DFT results

Q: What does rev-vdW-DF2 give for cyclo[C(CH3)(NCH3)N(CH3)SiH] adsorbed on Ir(111) (remark: a bond is so stretched that an adsorbate may be little more than its pieces; some starts fell apart, so it may be short-lived)?
A: The Si-N bond length within the adsorbate is 1.84 Å.